First-principles data

crystal, case, theory, remark, ²⁷Al quadrupolar coupling constant [MHz], Voronoi spin population of the atom [electrons]
sapphire (aluminum(III) oxide), "H–Mg complex (Hᵢ–Mg_Al), charge -1, spin 1/2, about C3 symmetry, nucleus: Al with 6 O at 1.86 to 1.98 Å, 3.66 Å from the atom with the most spin, mean of 3 alike", PBEsol on HSE06 geometries, this charge is never the stable one, 1.97, 0.003
aluminium nitride, "native Al interstitial (Alᵢ), charge 0, spin 1/2, about Cs symmetry, nucleus: Al with 3 N at 1.85 to 2.00 Å and 6 Al at 2.30 to 2.57 Å, part of the defect, 2.3 Å from the atom with the most spin", r2SCAN on HSE06 geometries, -, -22.7, 0.159